zinc-blende AlP in F-43m, Sb on Al's site
functional: HSE
(2+/1+) defect level above the top of the valence band: 1.27 eV
(2+/1+) defect level below the bottom of the conduction band: 1.01 eV
(1+/0) defect level above the top of the valence band: 1.68 eV
(1+/0) defect level below the bottom of the conduction band: 0.60 eV